DFT results

1. HfSnS₃Se(110) (space group Imm2), 10.4 Å thin film: r2SCAN+SOC valence band maximum below the vacuum level 6.24 eV
2. Ga₅NAs₄ (space group Imm2): r2SCAN cell parameter a 3.852 Å, cell length b 19.36 Å, lattice constant c 5.375 Å, density 5.487 g/cc, average nearest-neighbor distance ⟨dNN⟩ 2.259 Å, minimum interatomic distance 1.972 Å
3. Ti₂GaN(112̄0) (space group R3m), 4.4 Å thin film: HISS calculated E_gap 0.00 eV
4. Rb₂NbCl₄Br₂ (space group I4/mmm): PET-OMat-S (machine-learned potential) E_f -1.69 eV atom⁻¹
5. Ga₃AlAs₂Sb₂ (space group Cmm2), Be replacing Al (Be_Al), on 1 of 4 sublattice sites: AM05 calculated gap between the highest occupied and lowest unoccupied levels 0.000 eV
6. YHBrI (space group R3m), two-dimensional crystal, 2 ML: HSE06+D3 thickness between the outermost atoms 11.57 Å, mean spacing of neighbouring layers 7.574 Å
7. Hg₂TeBr₃ (space group P2₁/c), neutral Li in an interstitial position (Liᵢ), 24-atom supercell, referenced to the pure elements: r2SCAN (remark: doubtful: it includes the strain energy of another functional's geometry) defect formation energy -1.62 eV
8. LiBeN (space group P2₁/c), As replacing N (As_N), on 1 of 16 sublattice sites: HISS calculated widest band gap in the vicinity of the Fermi level 3.795 eV, calculated gap between the highest occupied and lowest unoccupied levels 3.795 eV
9. Rh, (0001) film, about 13 Å thick, with Ni for the outermost Rh: LDA net magnetic moment μ 0.29 μB/atom
10. A15 V₃Pd, In replacing vanadium (In_V), on 1 of 24 sublattice sites: HSE06 density of states within about 0.4 eV of the Fermi energy 0.758 states/eV per atom
11. SrMg₂P₂(112̄0) (space group P3̄m1), 6.4 Å thin film: r2SCAN valence band maximum below the vacuum level 4.24 eV
12. YZnPS (space group R3̄m), two-dimensional crystal, 2 ML: r2SCAN+D3(BJ) cleaving energy 0.31 J/m²
13. MnCo₂Ni₄Pt (space group Fmm2): PBEsol+DMFT max. long-lived d moment (PM state) 3.638 μB, largest equal-time local magnetic moment of any d shell 3.782 μB
14. MgZn2HgSTe3 (space group Amm2): AM05 (remark: doubtful: it includes the strain energy of another functional's geometry) alloy formation enthalpy from the Amm2 parent compounds MgZn₃STe₃ and MgHg₃STe₃ -12.07 meV/atom
15. BaTlSb(101̄0) (space group P6₃mc), 16.7 Å thin film: WC (remark: doubtful: it includes the strain energy of another functional's geometry) surface energy σ 0.68 J/m²
16. Hf₄CN₃ (space group P4/mmm): MS0 (remark: doubtful: it includes the strain energy of another functional's geometry) E_f -1.61 eV atom⁻¹
17. OsBr₄ (space group Cmmm), Fe replacing Os (Fe_Os), on 1 of 6 sublattice sites: HSE06 calculated widest band gap in the vicinity of the Fermi level 0.751 eV, calculated gap between the highest occupied and lowest unoccupied levels 0.091 eV, total magnetization of the cell 2 μB, maximum site-projected spin moment 3.839 μB
18. V₆RhPt (space group Pm3̄), Pd replacing Rh (Pd_Rh), on 1 of 4 sublattice sites: r2SCAN substitution energy 0.89 eV
19. Cr₂₃C₆ (space group Fm3̄m), Cd replacing Cr (Cd_Cr) (4-fold site), on 1 of 23 sublattice sites: r2SCAN density of states within about 0.4 eV of the Fermi energy 0.815 states/eV per atom
20. Ir₄Ni(101̄1) (space group R3̄m), 9.3 Å thin film: r2SCAN density of states within about 0.2 eV of the Fermi energy 1.340 states/eV per atom
21. Ga₅Sb₂AsSe₃ (space group Pmm2): PBEsol transverse wave speed cT in a polycrystalline solid 1.992 km/s, Debye temperature from elastic constants 221.2 K
22. TiPt₄Ni₃Si₈ (space group Pm), neutral antisite Ti on the Ni sublattice (Ti_Ni) (site 2 of 3), supercell of 32 atoms: AM05 density of states within about 0.4 eV of the Fermi energy 0.443 states/eV per atom
23. TaW2Mo8 (space group C2/m), (110) surface, 12.4 Å film: PBEsol WF 4.13 eV
24. Mg₃Pd₄Al₂ (space group P3̄m1), neutral antisite Mg on the Al sublattice (Mg_Al), supercell of 36 atoms: PBEsol density of states within about 0.4 eV of the Fermi energy 0.375 states/eV per atom
25. gamma-Ti₃O₅ (space group C2/c), B replacing O (B_O) (site 1 of 3), on 1 of 20 sublattice sites: HSEsol density of states within about 0.4 eV of the Fermi energy 0.245 states/eV per atom
26. Cs₂Rb₂OAt₂(100) (space group I4/mmm), 14.2 Å thin film: r2SCAN surface energy σ 0.17 J/m²
27. BaTeS3 (space group Pnma), (001) surface, 11.0 Å film: r2SCAN+SOC (remark: doubtful: it includes the strain energy of another functional's geometry) surface energy σ 0.29 J/m²
28. AgAl3 (space group P4/nmm), (110) surface, 6.1 Å film: HSE06 (remark: doubtful: it includes the strain energy of another functional's geometry) surface energy σ 1.02 J/m²
29. Sc₂Co₃Ga (space group P6₃/mmc): PET-OMat-S (machine-learned potential) (remark: doubtful: it relaxed to a cell whose proportions differ from the given one's by over 8%) V/N 14.3 Å³/atom
30. Sn₂Cd₂PbSeTe₄ (space group Cmmm): TPSS (remark: doubtful: it includes the strain energy of another functional's geometry) E_f -0.34 eV atom⁻¹
31. SrCuZn₃(100) (space group Cmcm), 6.0 Å thin film: PBEsol density of states within about 0.2 eV of the Fermi energy 0.539 states/eV per atom
32. PdNb₂Te₆ (space group C2/m): mTASK density of states within about 0.2 eV of the Fermi energy 0.237 states/eV per atom